[r²SCAN+rVV10] HgRe2O8 (0001) (space group P-3m1): electron affinity at the semilocal level = 5.22 eV, ionization potential (semilocal DFT) = 9.05 eV